compound & space group & case & theory & remark & result \\
\hline
chalcopyrite silver gallium selenide & - & (110) surface, terminated by Se over AgGa & r2SCAN+rVV10 & - & calculated gap at face 0.84 eV \\
wurtz-stannite CdAg$_{2}$SiS$_{4}$ & - & Cd vacancy (VCd) & r2SCAN with HSE06 band edges & further charges may be stable & transition level above valence band (0/-1) 0.10 eV; transition level below conduction band (0/-1) 2.10 eV; transition level above valence band (-1/-2) 0.91 eV; transition level below conduction band (-1/-2) 1.29 eV \\
SnZrS$_{3}$ & Pnma, no. 62 & (001) surface, terminated by S over Sn, from the bulk band edges & r2SCAN+rVV10 & - & electron affinity 4.58 eV \\
Bi$_{2}$BaB$_{4}$O$_{10}$ & P2$_{1}$/c, no. 14 & (001) surface, terminated by O over BO$_{3}$, BiO, BaBi, O, B, 2 B, O, O, 2 O, 2 O, O, O, 2 B, B, O and BaBi$_{2}$O & r2SCAN & - & tensile surface stress averaged over directions 0.8 N/m \\